First-principles data

1. Sr4Nb5O15 (C2/m), (111) surface: BEEF-vdW, on RPBE's structures BEEF-vdW-computed energy of adsorption for CO -1.04 eV
2. rock salt tantalum carbide(100) surface (Fm-3m, #225), slab: large: BEEF-vdW, on RPBE's structures BEEF-vdW-computed energy of adsorption for CO -0.73 eV
3. HfMoGe (Pnma), (210) surface: BEEF-vdW, on RPBE's structures BEEF-vdW-computed energy of adsorption for CO -1.99 eV
4. ZrTa3C4 (R-3m), (01-18) surface, slab: large: BEEF-vdW, on RPBE's structures BEEF-vdW-computed energy of adsorption for CO -0.78 eV